a-SiO2 (4.1 OH/nm²), reaction O-H* + O-Ti(C5H5)(NMe2)2* → (O)2Ti(C5H5)(NMe2)* + HNMe2 (later ligand exchange; following O-H* + TiCp(NMe2)3 → O-Ti(C5H5)(NMe2)2* + HNMe2; the grafted Ti is bonded to one O of the surface), simulation box cross-sectional area: 1.45 nm2; r2SCAN+rVV10 (remark: one patch of a glass that a learned potential made); ΔZPE‡ -0.08 eV; change in zero-point energy on reaction to the separated products -0.01 eV